{"compound": "(100) surface of Si0.5Ge0.5 in the 2×1 reconstruction with one H at each end of every dimer", "system": "etch step (*Ge)(*GeH)(*Si)Si(OH) + H2O(g) + H2O(g) → (*Ge)(*Si)Si(OH)2 + *GeH2 + H2O(g) (H2O breaking the Si-Ge dimer bond, with a second H2O as the proton's relay), silicon atom with starting bonds of 1.66 Å to oxygen, 2.36 Å to silicon and 2.40 and 2.46 Å to germanium, losing the 2.46 Å bond, 1.22 nm² simulation cell", "method": "r2SCAN+rVV10", "remark": "one random arrangement of the alloy; the saddle may be that of another motion", "difference in outward supercell dipole between the transition state and the starting surface (TS minus surface) [e Å]": 0.25, "transition-state Hirshfeld charge of the reacting silicon atom [e]": 0.29, "transition-state Hirshfeld charge of the reacting germanium atom [e]": -0.09}
{"compound": "antimonselite (antimony triselenide)", "system": "rhodium atom occupying an antimony lattice site, substitutional on Wyckoff letter c (multiplicity 4), selenium coordination number 5, mean neighbour distance 2.84 Å", "method": "r2SCAN+rVV10", "remark": "this charge state isn't settled", "Q_Bader(Rh), q = +2 [e]": 0.39, "Q_Bader(Rh), q = 0 [e]": 0.36, "Q_Bader(Rh), q = -4 [e]": -0.18}
{"compound": "Mg-alloyed rock-salt CaO containing 1 Mg in place of Ca per 16 formula units", "system": "stress-free, space group Im-3m, pseudocubic axes a ≤ b ≤ c", "method": "DFT-LDA", "remark": "not checked against measurements", "cell parameter a [Å]": 4.678, "b [Å]": 4.678, "unit-cell dimension c [Å]": 4.678, "cell volume divided by the number of formula units [Å3]": 25.60}
{"compound": "monoclinic HfO2", "space_group": "P21/c", "system": "Ca on Hf's site, charge -1, spin 1/2, about C1 symmetry", "method": "PBEsol on HSE06 geometries", "remark": "this charge is never the stable one", "total calcium spin population [electrons]": 0.00, "total hafnium spin population [electrons]": -0.04, "total oxygen spin population [electrons]": 1.04}
{"compound": "NiAl", "space_group": "Pm-3m", "system": "(210) surface, 15.4 Å slab, relaxed in the 1×1 cell, cut between atomic planes 0.64 Å apart, with Ni outermost on one side and Al on the other, on the side cut with Al outermost, for the Ni atom 0.70 Å below the outermost atom", "method": "r2SCAN meta-GGA", "remark": "r2SCAN probably overstates the clean faces' magnetism", "z − z_bulk (z along the outward surface normal) [Å]": -0.12, "in-plane displacement from the bulk position [Å]": 0.03, "net Bader charge [e]": -1.99, "minimum Ni-Al distance [Å]": 2.368}
{"compound": "reaction SiH3N(CH3)2* → N(CH3)2* + SiH3* on Si-terminated tetragonal WSi2(112) precovered with 4.0 N(CH3)2 per nm²", "system": "A = 1.24 nm²", "method": "r2SCAN+rVV10//rev-vdW-DF2", "remark": "the same calculation in rev-vdW-DF2 missed its lab check on clean surfaces' barriers; only an estimate, as no saddle converged; it binds differently on the clean surface", "change in apparent activation energy relative to the clean surface, both measured from the gas phase [eV]": 1.86}
{"compound": "amorphous In-Ga-Zn-O (In:Ga:Zn = 4:1:1)", "system": "H atom (neighbours In at 1.86 Å (which has 5 O), In at 1.90 Å (5 O); nearest O at 2.35 and 2.46 Å) at an O vacancy with one H 4.0 Å away (charge 0; as H on metal; the missing O was bonded to 3 In and 1 Ga; the metals nearest to the vacant site are In at 1.8 Å, In at 1.9 Å, In at 2.5 Å, In at 3.3 Å and In at 3.4 Å)", "method": "r2SCAN meta-GGA", "remark": "a learned potential made the glass; it may ionize in a larger cell; this form is never the stable one in HSE06", "s-channel spin population in the atom's projector augmented-wave sphere [electrons]": 0.005}
{"compound": "In-Ga-O in the amorphous phase (In:Ga at. ratio 1:5)", "system": "O atom (bonded to 1 In and 2 Ga; 2.77 Å from the defect) at interstitial H (charge -1; as H on metal; nearest metals Ga at 1.6 Å, Ga at 2.9 Å, In at 3.4 Å, In at 3.4 Å and Ga at 3.5 Å)", "method": "r2SCAN meta-GGA", "remark": "such values missed their lab check; a learned potential made the glass; usually not the lowest form at this charge", "¹⁷O quadrupole coupling C_Q (eQV_zz/h) [MHz]": 5.08, "quadrupolar asymmetry": 0.67}
{"compound": "polar Pca2₁ phase of Hf0.5Zr0.5O2 with 9.38 cat.% Sc and 9.38 cat.% P", "system": "fully relaxed, one Hf13Zr13Sc3P3O64 SQS, uniform switching through the tetragonal P4_2/nmc structure", "method": "r2SCAN+rVV10", "remark": "not checked against measurements; the tetragonal structure is distorted; the reversed state isn't stable", "barrier to reach the tetragonal phase [meV per formula unit]": 5.8}
{"compound": "bilayer of GaSe-type Ga2SSe (S-Ga-Ga-Se from the bottom) in AbbA CaaC stacking", "system": "stacking sequence read from the bottom up, capital letters denote anions", "method": "r2SCAN+rVV10", "remark": "not checked against measurements", "calculated band gap [eV]": 2.1}
{"compound": "amorphous In-Ga-Zn-O (In:Ga:Zn = 1:3:6)", "system": "O atom (bonded to 1 In, 1 Ga and 2 Zn; to 1 Ga and 2 Zn without the defect; 3.92 Å from the defect) at interstitial H (charge -1; as H on metal; nearest metals Zn at 1.7 Å, Zn at 1.8 Å, Zn at 1.9 Å, Zn at 2.4 Å and Ga at 3.1 Å)", "method": "r2SCAN meta-GGA", "remark": "such values missed their lab check; a learned potential made the glass; usually not the lowest form at this charge; includes a lasting rearrangement of the glass", "¹⁷O quadrupole coupling C_Q (eQV_zz/h) [MHz]": -3.10, "quadrupolar asymmetry": 0.24}
{"compound": "corundum (aluminum oxide)", "system": "pair made of a gallium atom occupying an aluminum lattice site and a calcium atom occupying an aluminum lattice site, charge 0, spin 1/2, about C1 symmetry, nucleus: Ga with 5 O at 1.84 to 2.10 Å, part of the defect, 2.3 Å from the atom with the most spin", "method": "PBEsol on HSE06 geometries", "e²qQ/h for ⁶⁹Ga [MHz]": 22.0, "net spin within the atom's Voronoi cell [electrons]": -0.002}
{"compound": "(010)-oriented α-MoO3 with 10.8 HBr/nm² adsorbed on a previously adsorbate-free surface", "system": "cell area 1.29 nm²", "method": "r2SCAN+rVV10", "remark": "a rebuilt layer, which a real surface needn't reach; from a provisional projection; the slab may be too thin", "mean H-O ICOHP for added H bonded to 1 O [eV]": -8.68, "mean hydrogen–oxygen bond order (ICOBI) for added hydrogen bound to 1 O": 0.68}
{"compound": "Ni2Al3", "space_group": "P-3m1, no. 164", "system": "germanium atom occupying an aluminum lattice site, energetically preferred site among the inequivalent ones", "method": "PBEsol on r2SCAN geometries", "remark": "not checked against measurements", "solution energy of Ge relative to bulk Ge and bulk Al [eV]": 0.28}
{"compound": "HfZrO4", "space_group": "Cmmm", "system": "Re on Zr's site", "method": "DD-RSH-CAM", "r_min(Re–O), charge state q = -3 [Å]": 2.08, "magnitude of the Re displacement from its lattice site for defect charge -3 [Å]": 0.26}
{"compound": "InGaZnO4 (IGZO)", "space_group": "P2/m, no. 10", "system": "rhodium atom occupying a gallium lattice site, Ga and Zn ordered in rows, charge 0, spin 1, about Cs symmetry, nucleus: In with 6 O at 2.16 to 2.24 Å, 3.67 Å from the atom with the most spin", "method": "HSE06 hybrid DFT", "indium-115 quadrupole coupling constant eQV_zz/h [MHz]": 196, "η_EFG": 0.48, "net spin within the atom's Voronoi cell [electrons]": 0.000}
{"compound": "the reaction (CH3)3CNH2* → (CH3)3CNH* + H* on Mo(110) precovered with 3.6 PF3 per nm²", "system": "1.12 nm² cell", "method": "harmonic transition-state theory on optB88-vdW//rev-vdW-DF2", "remark": "the same calculation in rev-vdW-DF2 missed its lab check on clean surfaces' barriers; may be too fast, as any rise to the separated fragments isn't counted", "log10 of the forward rate constant in s⁻¹ at 200 °C": 4.4, "log10 of the forward rate constant in s⁻¹ at 300 °C": 5.9, "log10 of the forward rate constant in s⁻¹ at 400 °C": 6.9}
{"compound": "wurtzite AlN", "space_group": "P63mc", "system": "B on Al's site next to interstitial N, charge +2, spin 1/2, about Cs symmetry, nucleus: N with 1 N at 1.41 Å and 3 Al at 1.94 to 2.21 Å, 1.41 Å from the atom with the most spin", "method": "HSE06 hybrid DFT", "isotropic hyperfine parameter A_iso of ¹⁴N [MHz]": 2.08, "nitrogen-14 anisotropic hyperfine parameter (A∥ − a)/2 [MHz]": 7.47, "¹⁴N NQCC [MHz]": 5.55, "η_EFG": 0.23, "net spin within the atom's Voronoi cell [electrons]": 0.119, "net s-electron spin within the atom's projector augmented-wave sphere [electrons]": 0.002}
{"compound": "β-silicon nitride", "space_group": "P63/m, no. 176", "system": "pair made of a titanium atom occupying a silicon lattice site and a carbon atom occupying a silicon lattice site, N↑ − N↓ equivalent to 0 μB at q = -2 and 1 μB at q = -3, higher-lying local minimum at q = -2", "method": "r2SCAN meta-GGA", "remark": "it has rearranged away from the named sites", "configuration coordinate displacement ΔQ for the -2/-3 transition [amu^½ Å]": 1.10, "maximum displacement of any atom between the q = -2 and q = -3 geometries [Å]": 0.11}
{"compound": "near-surface diffusion of atomic N into the Ir(111) slab", "system": "N areal density 1.7 nm⁻², from the energetically preferred site in the top 2.15 Å to that 2.15–4.3 Å below the surface", "method": "RPBE on rescaled rev-vdW-DF2 geometries", "remark": "not checked against measurements; not the effective barrier, as the route passes a lower minimum that would trap the atom", "energy of the saddle point relative to the starting site, without zero-point energy [eV]": 3.33}
{"compound": "oxygen vacancy near the interface between amorphous Al2O3 and SnO(001)", "system": "6.0 Å into the amorphous Al2O3 from interface 1, total charge +1, reaction: H in the O vacancy → the vacancy + H on a nearby anion", "method": "r2SCAN+rVV10 + harmonic transition-state theory", "remark": "one path at one site in one model; only H's modes are counted; no tunnelling; not checked against measurements", "hydrogen-to-deuterium isotope effect on the forward reaction rate at 125 °C": 1.8, "hydrogen-to-deuterium isotope effect on the forward reaction rate at 400 °C": 1.6, "k_H/k_D for the reverse reaction at 125 °C": 3.6, "k_H/k_D for the reverse reaction at 400 °C": 2.2}
{"compound": "amorphous In-Ga-Zn-O (In:Ga:Zn = 1:4:1)", "system": "O atom (bonded to 1 In and 2 Ga; 2.94 Å from the defect) at interstitial H (charge -1; as a hydroxyl; nearest metals Ga at 2.4 Å, Ga at 2.7 Å, In at 2.8 Å, In at 3.0 Å and Ga at 3.1 Å)", "method": "HSE06 on r2SCAN geometries", "remark": "such values missed their lab check; a learned potential made the glass; metals trap two of the electrons, and in HSE06 such forms are almost never as stable as charge +1", "¹⁷O quadrupole coupling C_Q (eQV_zz/h) [MHz]": -4.60}
{"compound": "otherwise H-covered Ge(001) with a (2×1) reconstruction", "system": "reaction Ga(C2H5)3(g) → Ga(C2H5)2* + C2H5* (dissociative adsorption) at the two atoms of one dimer (bare Ge and bare Ge), surface supercell of 2.56 nm²", "method": "r2SCAN+rVV10", "ZPE(TS) − ZPE(adsorbed state) [eV]": 0.00, "ZPE contribution to the saddle-point energy relative to the separated reactants [eV]": 0.00, "change in the pre-reaction adsorption energy on including ZPE [eV]": 0.00, "zero-point energy correction to the reaction energy from the separated reactants to the product [eV]": 0.05}
{"compound": "monoclinic ZrO2", "space_group": "P21/c", "system": "Ni on Zr's site, charge +2, spin 1, about C1 symmetry, nucleus: O with 3 Zr at 2.06 to 2.14 Å, 4.73 Å from the atom with the most spin", "method": "r2SCAN on HSE06 geometries", "remark": "a lower, rearranged state exists", "¹⁷O NQCC [MHz]": -0.77, "net spin within the atom's Voronoi cell [electrons]": 0.080}
{"compound": "BAs (boron arsenide)", "space_group": "F-43m, no. 216", "system": "(111)[1-10] shear loading, all other σ_ij = 0", "method": "r2SCAN meta-GGA", "B-As bond length (most elongated bond of this type) under a shear strain of 38.5% [Å]": 2.308}
{"compound": "single Co adatom on Si-substituted Ta(110) (Si in 1/4 of the top layer)", "method": "RPBE", "remark": "not checked against measurements; the adatom is metastable, as it's lower once it enters or rearranges the surface; probably depends on the cell's size; the added element's arrangement is assumed", "adatom migration barrier for hopping in the most favorable direction [eV]": 1.115, "exchange-mechanism migration barrier of the adatom at the surface [eV]": 0.503}
{"compound": "sinoite (disilicon dinitride oxide)", "system": "silver hopping between interstitial positions, path: the lowest for long-range travel along one line, charge +1", "method": "r2SCAN meta-GGA", "remark": "not checked against measurements", "migration energy ΔE_m [eV]": 0.67, "migration volume (positive if pressure raises the barrier) [Å3]": 5.5, "dE_m/dε for in-plane biaxial strain, (001) plane (ε > 0 in tension) [meV/%]": -86, "dE_m/dε (uniaxial stress ∥ [100], tensile ε > 0) [meV/%]": 7}
{"compound": "α-cristobalite SiO2(101) with 4.9 single silanols per nm²", "system": "band of the antisymmetric C-H stretch of CH3 bonded to Ga (4 modes per cell) at the reacting site after the step O-SiMe3* + GaMe3 → O-GaMe2* + SiMe4 (earlier: SiMe3(NMe2) binds at O-H and loses NMe2 as HNMe2), 1.6 nm² cell", "method": "rev-vdW-DF2", "remark": "not checked against measurements; the product may have lower forms", "IR intensity per cell with the field normal to the surface [km/mol]": 9.4}
{"compound": "Si3Ge (P-4m2) with a substitutional In concentration of 3.8×10²⁰/cm³ (3.12% of Ge lattice sites)", "system": "chemically ordered alloy, periodic neutral impurities, r2SCAN lattice of the undoped host, spin-orbit coupling neglected", "method": "TASK on r2SCAN geometries", "remark": "the same calculation in HSE06 missed its lab check", "c-axis optical mass m*_opt (undoped host, rigid bands, same hole concentration) [m0]": 0.293, "optical mass m*_opt normal to c (undoped host, rigid bands, same hole concentration) [m0]": 0.296}
{"compound": "Mg3CdTe4", "space_group": "P-43m, no. 215", "system": "boron atom occupying a tellurium lattice site, chemically ordered alloy", "method": "r2SCAN+rVV10 with HSE06 band edges", "zero-phonon line energy E_ZPL for capture of an electron by the defect with charge 0 [eV]": 1.42, "relaxation energy for electron capture in charge state 0 [eV]": 0.36, "average phonon energy ⟨ħω⟩ for electron trapping at a defect of charge 0 [meV]": 27, "lower bound on the electron–phonon coupling strength (Huang–Rhys S) for electron capture at defect charge 0": 13.8, "classical ΔE_b for nonradiative electron capture at charge 0 [eV]": 0.76, "full width at half maximum of the emission band at 300 K for electron capture at charge 0 [eV]": 0.34}
{"compound": "clean Ru(0001)", "system": "band of the C-H stretch of CH3 bonded to N (the lower in wavenumber of 2 such; 2 modes per cell) at the reacting site before the step NMe2* → NMe* + CH3* (earlier: NMe2 is adsorbed alone), simulation cell of 1.0 nm²", "method": "DFT (PBEsol)", "average length of the bonds undergoing the stretching vibration [Å]": 1.130}
{"compound": "Pca2₁ Hf0.75Zr0.25O2 with 3.12% Ba on cation sites, compensated by vacancies on 1.56% of O sites", "system": "stress-free cell, one SQS of composition Hf23Zr8BaO63, uniform +P to -P reversal, polar ↔ spacer layers", "method": "r2SCAN+rVV10", "remark": "not checked against measurements; another path to the same state is lower", "transition-state energy for polarization switching, relative to the initial polar state [meV per formula unit]": 96.8}